Computed values

Compound	System	Method	Remark	E(Al in the given layer) − E(Al at the film center) [eV per Al]
t-HfO2 (101) slab in vacuum (P42/nmc, 6 cation layers)	indexed on a 3.6 × 3.6 × 5.2 Å cell, bare, doped with 1 Al for Hf and 1 interstitial H per 45 Å² cell, dopants in the second cation layer	LDA on r²SCAN+rVV10 geometries	the same calculation in r2SCAN+rVV10 missed its lab check; the doped film is only metastable; the doped film is only metastable with the dopants in the middle	-0.342